AM05 predicts that tetragonal Co₄NiSi₅ (P4/m) has a magnetic moment of 0.0 μB/atom.